We ran r2SCAN on rhombohedral SrAuO2 (space group R-3m) and found that its formation energy from the elements is -1.52 eV atom⁻¹.

We ran BEEF-vdW on tetragonal WNi3 (space group P4/mmm) and found that its formation energy from the elements is 0.05 eV atom⁻¹.

We ran SevenNet-l3i5 (machine-learned potential) on orthorhombic Ga4CO4 (space group Cmc2_1) and found that its formation energy from the elements is -1.33 eV atom⁻¹.

When FeCo2Ni (space group I4/mmm) is calculated with PET-OMat-S (machine-learned potential), the formation energy from the elements is 0.00 eV atom⁻¹.

When tetragonal Rb2Sc2Bi2S (space group I4/mmm) is calculated with HSE06 (remark: doubtful: it includes the strain energy of another functional's geometry), the formation energy from the elements is -1.10 eV atom⁻¹.

When hexagonal MgPtGa (space group P6_3/mmc) is calculated with r2SCAN, the formation energy from the elements is -0.74 eV atom⁻¹.

We ran PBEsol+D3(BJ) on triclinic ordered MgSi0.5Ge0.5PAs (space group P1) (P1 ordering, 58% unlike pairs) (remark: doubtful: it includes the strain energy of another functional's geometry) and found that its formation energy from the elements is -0.26 eV atom⁻¹.

When orthorhombic YAgAl (space group Imm2) is calculated with HSE06, the formation energy from the elements is -0.50 eV atom⁻¹.

We ran PET-OMat-S (machine-learned potential) on TaPd6Zn (space group P4/mmm) and found that its formation energy from the elements is -0.49 eV atom⁻¹.

When Ca2BiSbO6 (space group C2/m) is calculated with SevenNet-l3i5 (machine-learned potential), the formation energy from the elements is -2.04 eV atom⁻¹.

We ran RPA@PBEsol on tetragonal Mn2GeAl (space group P4/mmm) (remark: doubtful: it includes the strain energy of another functional's geometry) and found that its formation energy from the elements is -0.09 eV atom⁻¹.

When monoclinic C7H4Cl2O (space group P2_1) is calculated with SevenNet-l3i5+D3(BJ) (machine-learned potential) (remark: doubtful: it relaxed to a cell whose proportions differ from the given one's by over 8%), the formation energy from the elements is -0.20 eV atom⁻¹.

When orthorhombic ordered In1.5Al0.5NSb (space group Pmm2) is calculated with HSE06 (remark: doubtful: it includes the strain energy of another functional's geometry), the formation energy from the elements is 0.07 eV atom⁻¹.

We ran r2SCAN on Ni5In (space group Cmmm) (spins ferromagnetic) (remark: doubtful) and found that its formation energy from the elements is -0.01 eV atom⁻¹.

We ran BEEF-vdW on tetragonal Cr5Ge3 (space group I4/mcm) (remark: doubtful: it includes the strain energy of another functional's geometry) and found that its formation energy from the elements is 0.06 eV atom⁻¹.

When monoclinic Cd3Hg3Se2Te4 (space group Cm) is calculated with r2SCAN, the formation energy from the elements is -0.41 eV atom⁻¹.

When tetragonal Ni2AgCuIn8 (space group P422) is calculated with r2SCAN, the formation energy from the elements is -0.08 eV atom⁻¹.

When rhombohedral Ag3Pd3Sn2 (space group R3m) is calculated with TPSS (remark: doubtful: it includes the strain energy of another functional's geometry), the formation energy from the elements is -0.32 eV atom⁻¹.

When monoclinic W2Se (space group C2/m) is calculated with PET-OMat-S (machine-learned potential), the formation energy from the elements is 0.11 eV atom⁻¹.

We ran PBEsol on Zr2ZnN (space group Cmcm) and found that its formation energy from the elements is -1.15 eV atom⁻¹.

We ran PBEsol on hexagonal Y2SnN (space group P6_3/mmc) and found that its formation energy from the elements is -1.30 eV atom⁻¹.

We ran r2SCAN on tetragonal Pt4Se (space group P-42_1c) and found that its formation energy from the elements is 0.14 eV atom⁻¹.

We ran r2SCAN on monoclinic ZnSnHg4S2Se4 (space group Cm) and found that its formation energy from the elements is -0.31 eV atom⁻¹.

When monoclinic Y2CoMnCSi2 (space group Cm) is calculated with LDA (remark: doubtful: it includes the strain energy of another functional's geometry), the formation energy from the elements is -0.78 eV atom⁻¹.